Crystal  System  Method  Remark  Result
the aqueous reaction HF + In(OH)2(NHInF2(H2O))(H2O) → In(OH)2(NH2)(H2O) + InF3(H2O)  undissociated molecules at 1 mol/L in pure water, no explicit solvent  PBE0-D3(BJ)/SMD//B3LYP-D4  checked against only a few measurements; the continuum hydrates HF too weakly  ΔG<sub>rxn</sub> at 25 °C -13.8 kJ mol⁻¹
aqueous-phase conversion of CH<sub>3</sub>COOH and SiF<sub>3</sub>(N(SiH<sub>3</sub>)<sub>2</sub>) to SiF<sub>3</sub>(OC(O)(CH<sub>3</sub>)) and SiH<sub>3</sub>(NHSiH<sub>3</sub>)  solutes in molecular (undissociated) form, 1 M in pure water, implicit solvation only  PBE0-D3(BJ)/SMD//B3LYP-D4  checked against only a few measurements  ΔG<sub>rxn</sub> at 25 °C 5.4 kJ mol⁻¹
HCl + Ga(OH)<sub>2</sub>(NHGaF(OH)(H<sub>2</sub>O))(H<sub>2</sub>O) → Ga(OH)<sub>2</sub>(NH<sub>2</sub>)(H<sub>2</sub>O) + GaFCl(OH)(H<sub>2</sub>O) in aqueous solution  solutes in molecular (undissociated) form, 1 M in pure water, implicit solvation only  PBE0-D3(BJ)/SMD//B3LYP-D4  checked against only a few measurements  ΔG<sub>rxn</sub> at 25 °C -62.8 kJ mol⁻¹
H<sub>2</sub>O<sub>2</sub> + Si(OH)<sub>2</sub>(NHSiH<sub>3</sub>)<sub>2</sub> reaction yielding SiH<sub>3</sub>(NH<sub>2</sub>) + Si(OH)<sub>2</sub>(OOH)(NHSiH<sub>3</sub>) in water  solutes in molecular (undissociated) form, 1 M in pure water, implicit solvation only  LC-ωPBE-D3(BJ)/SMD//B3LYP-D4  checked against only a few measurements  ΔG<sub>rxn</sub> at 25 °C -6.6 kJ mol⁻¹
CH<sub>3</sub>C(O)OOH + Si(OH)(GeH<sub>3</sub>)<sub>2</sub>(SiH<sub>3</sub>) reaction yielding CH<sub>3</sub>COOH + Si(OH)(GeH<sub>3</sub>)(SiH<sub>3</sub>)(OGeH<sub>3</sub>) in water  solutes in molecular (undissociated) form, 1 M in pure water, implicit solvation only  ωB97M-V/SMD//B3LYP-D4  checked against only a few measurements  ΔG<sub>rxn</sub> at 25 °C -448.2 kJ mol⁻¹; electronic reaction energy -453.3 kJ mol⁻¹
the aqueous reaction H2O + Si(OH)3(PH2) → Si(OH)4 + PH3  undissociated molecules at 1 mol/L in pure water, no explicit solvent  LC-ωPBE-D3(BJ)/SMD//B3LYP-D4  checked against only a few measurements  ΔG<sub>rxn</sub> at 25 °C -88.5 kJ mol⁻¹
reaction in water with reactants H<sub>3</sub>PO<sub>4</sub> and Zr(OH)(OSiH<sub>3</sub>)<sub>3</sub> and products Zr(OH)(OSiH<sub>3</sub>)<sub>2</sub>(OP(O)(OH)<sub>2</sub>) and SiH<sub>3</sub>(OH)  solutes in molecular (undissociated) form, 1 M in pure water, implicit solvation only  DLPNO-CCSD(T)/CBS//B3LYP-D4 plus ωB97M-V/SMD solvation  checked against only a few measurements  ΔG<sub>rxn</sub> at 25 °C -2.0 kJ mol⁻¹
HOCl + SiH(SiH<sub>3</sub>)(OSiH<sub>3</sub>)<sub>2</sub> reaction yielding HCl + SiH(OSiH<sub>3</sub>)<sub>3</sub> in water  solutes in molecular (undissociated) form, 1 M in pure water, implicit solvation only  ωB97M-V/SMD//B3LYP-D4  checked against only a few measurements  ΔG<sub>rxn</sub> at 25 °C -467.6 kJ mol⁻¹; electronic reaction energy -475.6 kJ mol⁻¹
aqueous reaction Si(OH)2(NHSiH3)(OP(O)(OH)2) + H2O2 → SiH3(NH2) + Si(OH)2(OOH)(OP(O)(OH)2)  solutes in molecular (undissociated) form, 1 M in pure water, implicit solvation only  LC-ωPBE-D3(BJ)/SMD//B3LYP-D4  checked against only a few measurements  ΔG<sub>rxn</sub> at 25 °C -3.0 kJ mol⁻¹